Simulation summary

zinc-blende SiGe (space group F-43m), Mn on Si's site, an ordered alloy, charge -1, spin 2, about Cs symmetry, nucleus: Mn with 4 Ge at 2.46 to 2.52 Å, part of the defect and with the most spin by DD-PBE0 on HSE06 geometries (remark: transition-metal guests' couplings missed their lab check; may be spin-contaminated; the orbital term is left out, and may be large) => isotropic ⁵⁵Mn HFC a_iso -39.6 MHz, ⁵⁵Mn anisotropic hyperfine coupling b (A∥ = a + 2b) -8.79 MHz
wurtzite GaN (space group #186), complex formed by a manganese-on-gallium substitution and the nitrogen self-interstitial (Mn_Ga–N_i), charge +1, spin 2, about Cs symmetry, nucleus: Mn with 5 N at 1.83 to 2.03 Å, part of the defect and with the most spin by DFT-HSE06 (remark: transition-metal guests' couplings missed their lab check; a state with opposed spins is lower; not HSE06's ground state; the orbital term is left out, and may be large) => isotropic ⁵⁵Mn HFC a_iso -75.1 MHz, ⁵⁵Mn anisotropic hyperfine coupling b (A∥ = a + 2b) -18.0 MHz
BN (space group F-43m), Mn on B's site, charge +2, spin 1, about Td symmetry, nucleus: Mn with 4 N at 1.73 Å, part of the defect and with the most spin by r2SCAN on HSE06 geometries (remark: transition-metal guests' couplings missed their lab check; the orbital term is left out, and may be large) => isotropic ⁵⁵Mn HFC a_iso -33.4 MHz, ⁵⁵Mn anisotropic hyperfine coupling b (A∥ = a + 2b) 0.00 MHz
hexagonal La2O3, manganese-on-lanthanum substitution (Mn_La), charge +2, spin 1, about C3v symmetry, nucleus: Mn with 4 O at 1.68 to 1.73 Å, part of the defect and with the most spin by DD-PBE0 on HSE06 geometries (remark: transition-metal guests' couplings missed their lab check; the orbital term is left out, and may be large) => isotropic ⁵⁵Mn HFC a_iso -98.8 MHz, ⁵⁵Mn anisotropic hyperfine coupling b (A∥ = a + 2b) 46.5 MHz